Simulation summary

SrMgSn2Se4 [Cmmm], +3% biaxial strain in the (100) plane by LAK → volume per atom 28.9 Å³ per atom
CdMg$_5$S$_6$ [P3m1, #156] by hybrid DFT (HSE06) → volume per atom 23.1 Å³ per atom